Formula; Symmetry; System; Method; Remark; Result
rhombohedral Ba2PdH; R-3m, No. 166; -; GGA-PBEsol; -; magnetic moment per atom 0.00 μ_B/atom
cubic NaScPd2; Fm-3m, No. 225; (111) facet; GGA-PBE; -; specific surface energy 0.79 J m⁻²
monoclinic NpBi2; P2_1/m, No. 11; (011) facet; RPBE; -; "E_ads(H) from RPBE 0.32 eV; CO adsorption energy (RPBE) -0.69 eV; RPBE adsorption energy of H relative to that of CO 1.01 eV"
carbon in silicon (001) strained by −2.3% and exposed to antimony at Δμ = −0.02 eV; -; -; r²SCAN; -; "surface formation energy 0.339 J m⁻²; critical Δμ for surface clearing -1.01 eV; separation from the nearest phase boundary 0.99 eV; segregation energy (E_segr) 0.243 eV"
Ga-doped 4H-SiC (N_Ga = 10^18.5 cm⁻³, T_growth = 1525 °C, anion share = 0.8); -; -; HSE06 defect energies in mass action; -; "log₁₀(p/cm⁻³) 16.60; log10 of the compensating charge density in e/cm³ 14.05; log10 concentration at the solubility limit (at./cm³) 18.17; chemical potential excess over saturation 0.223 eV"
hexagonal BaBe3O4; P6_322, No. 182; -; r²SCAN; -; E_f -2.94 eV/atom
orthorhombic Tm2AlSi2; Immm, No. 71; -; r²SCAN; -; "ρ_calc 7.21 g/cm^3; formation energy with respect to competing phases -15 meV per atom; density of states at the Fermi energy 0.46 per eV per atom"
rhombohedral Li3Ba4SiP2; R3m, No. 160; -; r²SCAN; -; "ρ_calc 3.41 g/cm^3; cohesive energy 3.19 eV/atom"
monoclinic Th2ZnSb2N2; C2, No. 5; -; r²SCAN; -; E_f -1.23 eV/atom
monoclinic KLiY2O4; P2/m, No. 10; -; r²SCAN; -; calculated band-gap energy 4.75 eV
trigonal KSiBO4; P31c, No. 159; gap: HSE06, wavelength: 193, thickness: 500; an independent-particle absorption spectrum with spin-orbit coupling (PBE, with HSE06's shift); -; "calculated absorption onset offset E_onset − Eg including SOC 1.56 eV; variation of the optical absorption onset with polarisation (SOC included) 0.01 eV; optical absorption coefficient at 193 nm including spin-orbit coupling 0.00 per μm; upper limit of solar power conversion efficiency (PCE) for a 500 nm film with SOC included 0.0 %; real part of the complex refractive index at 193 nm including spin-orbit effects 1.73; birefringence Δn at 193 nm including spin-orbit coupling 0.001"
⅓ Br + ⅓ I + ⅓ NC on the Si face of 3C-SiC(111); -; -; VASP (PBE); counted from the hydrogen-terminated face; induced surface stress Δσs -7.46 N/m